r²SCAN+rVV10 predicts that a bilayer of BiTeI (Te-Bi-I from the bottom) sliding from AbC AbC to AbC BcA stacking (sites labeled bottom to top, uppercase for anions and lowercase for cations) (remark: not checked against measurements) has a sliding barrier (out of AbC BcA stacking) of 15.87 meV per unit cell and a peak interlayer shear stress (out of AbC AbC stacking) of 269 MPa. optB86b-vdW predicts that a bilayer of WSSe (S-W-Se from the bottom) on WSSe (Se-W-S from the bottom) sliding from AbA BcB to AbA CaC stacking (under a vertical pressure of 2 GPa, sites lettered from the bottom, anions in capitals) (remark: not checked against measurements; sensitive to the choice of valence shells) has a sliding barrier of 28.06 meV per unit cell, a sliding barrier per area of 3.103 meV/Å² and a peak interlayer shear stress of 837 MPa. DFT (LDA) gives a bilayer of α-In2Se3-type In2Te3 (fourfold side down) sliding from AbBcA BcCaB to AbBcA CaAbC stacking (sites labeled bottom to top, uppercase for anions and lowercase for cations) (remark: not checked against measurements; rough, as the gap is nearly or fully closed; a layer's own planes slip at some shifts, so it may keep its form only by symmetry; a change to the β form may be easier than sliding) a sliding barrier (out of AbBcA BcCaB stacking) of 49.23 meV per unit cell, a sliding barrier per area (out of AbBcA BcCaB stacking) of 3.126 meV/Å² and a sliding barrier (out of AbBcA CaAbC stacking) of 22.12 meV per unit cell. r²SCAN+rVV10 predicts that a parallel MgCl2 (top)/PtS2 (bottom) bilayer along the AbC AbC → AbC BcA sliding path (stacking listed bottom to top, anions in uppercase, layers strained to a common in-plane lattice constant) (remark: not checked against measurements) has a sliding barrier (out of AbC BcA stacking) of 12.61 meV per unit cell, a sliding barrier per area (out of AbC BcA stacking) of 1.153 meV/Å², a sliding barrier (out of AbC AbC stacking) of 11.47 meV per unit cell and a peak interlayer shear stress (out of AbC BcA stacking) of 274 MPa.